Calculated properties

* bare RuAl(110), C atom (bonded to 3 H and C) of intact adsorbed Pt(MeCp)Me3, coverage 1.00 per nm²: r2SCAN+rVV10 (remark: partly dissociated, with a bond stretched by over 18%; at best metastable, as a reacted form is lower) minimum bond distance r_min(C–H) 1.09 Å, largest bonded C–H distance 1.12 Å, d(C–C) 1.50 Å, perpendicular height above the outermost heavy atom of the adsorbate-free substrate 2.7 Å
* chlorine-terminated Si(001)-2×1 surface, reaction H2(g) + Cl* → H* + HCl(g) (exchange with a surface group; the two bonds swap partners) at a surface Ge atom next to Si, 2.36 nm² cell: RPBE//r2SCAN+rVV10 (remark: not checked against measurements) pre-reaction adsorption energy, negative when bound 0.01 eV
* a single Co adatom on bare GaN(10-10): transition-state theory on rev-vdW-DF2 with r2SCAN+rVV10's prefactor (remark: the same calculation in r2SCAN+rVV10 missed its lab check on barriers; assumes that the spin changes freely along the path; functionals disagree on its spin) k_hop per path along the easiest direction (T = 25 °C) 9.1e+06 s⁻¹, k_hop per path along the easiest direction (T = 100 °C) 1.2e+08 s⁻¹, k_hop per path along the easiest direction (T = 250 °C) 2.2e+09 s⁻¹, k_hop per path along the easiest direction (T = 400 °C) 1.1e+10 s⁻¹
* bare TiN(100), inhibitor layer of 1,2,4-triazole (bound by triazole → C2H2N3* + ½ H2), 1.78 nm² cell: rev-vdW-DF2//r2SCAN+rVV10 (remark: r2SCAN+rVV10 missed its lab check on layers' densities and losses) maximum coverage before sites run out or added molecules gain over 1.2 eV less than the first 5.6 molecules per nm²
* Pt (platinum) (Fm-3m), one carbon atom captured by a single vacancy, C next to 5 Pt: r²SCAN (remark: not checked against measurements; run without spin, though r2SCAN would give the crystal moments) binding energy of interstitial carbon to the vacancy excluding ZPE (positive for attraction) 0.15 eV, E_bind(C_i–vacancy) incl. ZPE (attraction positive) 0.17 eV
* Si(100)-(2×1), with one H on each dimer atom, band of the symmetric C-H stretch of CH3 bonded to N (3 modes per cell) at the reacting site after the step Si-H* + Hf(NEtMe)4 → Si-Hf(NEtMe)3* + HNEtMe, 1.2 nm² cell: rev-vdW-DF2 (remark: the product may have lower forms) average bond length for the stretching mode 1.109 Å
* 4H-silicon carbide, In_Si, 4H polytype, hexagonal (h) Si site, charge -1, no free-carrier scattering, 1e20 defects/cm³, averaged over directions: HSE06 (partly with r2SCAN force constants) + T-matrix and Boltzmann transport (remark: the same calculation in r2SCAN missed its lab check on dopants that give free carriers; the defect's scattering is probably a little low; from a small supercell, whose images affect the defect strongly) κL (300 K, defect IFC perturbation only) 346 W m⁻¹ K⁻¹
* dissociation of GaCl2(NH2) into GaCl(NH2) and Cl in the gas phase: ωB97M-V//ωB97X-D3(BJ) (remark: not checked against measurements) ΔE_diss(0 K) 4.35 eV